compound, system, functional, Si-Si distance (bond to the leaving group) [Å], magnitude of the imaginary frequency [cm-1]
second transition state in the aqueous cleavage of the Si-Si bond of Si(NH2)3-SiH3 (a cluster model of silicon-rich nitride) by F⁻, "3 further explicit waters, etchant at 1 mol/L, associative path; at this point: Si-Si breaks", B3LYP-D4/C-PCM, 3.364, 112